| Compound | System | Theory | Remark | Result |
|---|---|---|---|---|
| amorphous SiO2 surface with a coverage of 4.1 OH/nm² | etch step (*O)Si(OH)3 + H2O(g) → *OH + Si(OH)4(g) (H2O breaking the last Si-O back bond; once the site has reacted with 2 H2O), at the Si atom initially coordinated to four O atoms at 1.62, 1.63, 1.63 and 1.63 Å, breaking the 1.63 Å bond, 1.45 nm² supercell | r²SCAN+rVV10 | not checked against measurements; one patch of a glass that a learned potential made; one site of one small amorphous model; the surface is metastable, as it has a lower form | initial-state adsorption energy E_ad (negative for binding) -0.71 eV; E(separated products) − E(separated reactants) 0.79 eV; final-state energy relative to the separated reactants (products still adsorbed) -0.13 eV; E_des of the gaseous product 0.92 eV |
| Si(111), with one H on each top Si atom | etch step (*Si)3Si• + SF4(g) → (*Si)3SiF + SF3(g) (the dangling bond taking F from SF4), 1.15 nm² cell | HSE06-D3(BJ)//r²SCAN+rVV10 with a ωB97M-V cluster correction | not checked against measurements | initial-state adsorption energy E_ad (negative for binding) -0.29 eV |